With SevenNet-0 (machine-learned potential), we obtain for a neutral Mg vacancy (site 1 of 2) in Mg2Zn4S5Se (Cm) (36-atom cell, from the pure elements) a ΔE_f of 4.3 eV. With r2SCAN, we obtain for the neutral V_Si defect in LaMnSiN (P4/nmm, tetragonal) (32-atom cell, from the pure elements) a ΔE_f of 3.1 eV. Calculations on the neutral V_Ru defect in Zr3RuFe2 (P4/mmm, tetragonal) (24-atom cell, from the pure elements) with BEEF-vdW (remark: doubtful: it includes the strain energy of another functional's geometry) yield a ΔE_f of 2.0 eV. With HSE06, we obtain for a neutral Ca vacancy (16-fold site) in Ca3Pt2Ni7 (R-3m) (36-atom cell, from the pure elements) (remark: doubtful: it includes the strain energy of another functional's geometry) a ΔE_f of 1.3 eV. Calculations on the neutral V_Ti defect in Ti3Zn2N (P4_132, cubic) (24-atom cell, from the pure elements) with PBEsol yield a ΔE_f of 2.9 eV. With r2SCAN, we obtain for the neutral V_Pd defect (next to 8 Pd and 4 Ti) in ScTiPd6 (P4/mmm, tetragonal) (32-atom cell, from the pure elements) a ΔE_f of 2.0 eV. With PET-OMAD-S (machine-learned potential), we obtain for the neutral Pt_Si defect (next to 4 Mo and 2 Pt) in MoPt2Si3 (Pmc2_1, orthorhombic) (24-atom cell, from the pure elements) a ΔE_f of 2.6 eV. Calculations on the neutral V_Hf defect in HfRuRhIn (F-43m, cubic) (32-atom cell, from the pure elements) with r2SCAN yield a ΔE_f of 5.1 eV. With SevenNet-0 (machine-learned potential), we obtain for the neutral O_i defect in Ca2Mg3Zn (R-3m, rhombohedral) (24-atom cell, from the pure elements) a ΔE_f of -4.7 eV. Calculations on the neutral Ge_Pt defect in Pt3Pd3GeSi2 (P3, trigonal) (27-atom cell, from the pure elements) with r2SCAN yield a ΔE_f of 3.0 eV. Calculations on the neutral C_i defect in MnPt8 (I4/mmm, tetragonal) (27-atom cell, Mn-rich) with r2SCAN (remark: doubtful) yield a ΔE_f of 2.2 eV. With HSE06, we obtain for a neutral Ir-on-W antisite in W2Ir9Pd (P4/mmm) (48-atom cell, from the pure elements) (remark: doubtful: it includes the strain energy of another functional's geometry) a ΔE_f of 2.2 eV. With MS-PBEl, we obtain for the neutral V_Ta defect (11-fold site) in a sheet of Ta2Te3 (30-atom cell, Ta-rich) (remark: doubtful: it includes the strain energy of another functional's geometry) a ΔE_f of 1.4 eV. With HSE06, we obtain for the neutral V_Ga defect (site 3 of 6) in Ga4AsSb3 (Cm, monoclinic) (32-atom cell, from the pure elements) (remark: doubtful: it includes the strain energy of another functional's geometry) a ΔE_f of 2.9 eV. Calculations on the neutral V_S defect (site 1 of 3) in Ba2SiS4 (P2_1/m, monoclinic) (28-atom cell, from the pure elements) with HSE06 (remark: doubtful: it includes the strain energy of another functional's geometry) yield a ΔE_f of 3.1 eV. Calculations on a neutral Bi-on-Cu antisite in Pd9Cu2Bi (P4/mmm) (24-atom cell, from the pure elements) with PBEsol yield a ΔE_f of -0.6 eV. With PBEsol, we obtain for the neutral Pd_Ag defect (site 1 of 2) in Pd12Ag3Cu (P4/mmm, tetragonal) (32-atom cell, from the pure elements) a ΔE_f of 0.1 eV. Calculations on a neutral Hf vacancy in HfFePd6 (P63/mmc) (32-atom cell, from the pure elements) with PET-OMat-S (machine-learned potential) yield a ΔE_f of 4.2 eV. Calculations on the neutral Mg_Al defect in Mg6ZnAl (C2/m, monoclinic) (32-atom cell, from the pure elements) with mBEEF (remark: doubtful: it includes the strain energy of another functional's geometry) yield a ΔE_f of 0.1 eV. With PET-OMat-S (machine-learned potential), we obtain for a neutral Rh interstitial in La6RhZn2 (P-62m) (27-atom cell, from the pure elements) a ΔE_f of -1.2 eV. With PET-OMat-S (machine-learned potential), we obtain for the neutral Pd_Ni defect (site 1 of 3) in Hf2PdNi3Al2 (P-4m2, tetragonal) (32-atom cell, from the pure elements) a ΔE_f of -0.2 eV. With PBEsol, we obtain for the neutral Pt_Cu defect (next to 8 Cu, 3 Ni and 1 Pt) in PtNiCu6 (C2/m, monoclinic) (32-atom cell, from the pure elements) a ΔE_f of -0.2 eV. With r2SCAN, we obtain for the neutral Cu_Zn defect in Cu2ZnI4 (P-42m, tetragonal) (28-atom cell, from the pure elements) a ΔE_f of 1.2 eV. Calculations on the neutral V_S defect (site 2 of 3) in Zn6S5Se (C2, monoclinic) (36-atom cell, from the pure elements) with PBEsol+D3(BJ) (remark: doubtful: it includes the strain energy of another functional's geometry) yield a ΔE_f of 4.4 eV.